Calculated properties

Li2SrTa2O7 in #139, p-type transport / HSE06+SOC / Seebeck coefficient at 300 K (doping 1e+18 per cm³) 640 μV/K / Seebeck coefficient at 300 K (doping 1e+19 per cm³) 443 μV/K / Seebeck coefficient at 300 K (doping 1e+20 per cm³) 256 μV/K / Seebeck coefficient at 300 K (doping 1e+21 per cm³) 129 μV/K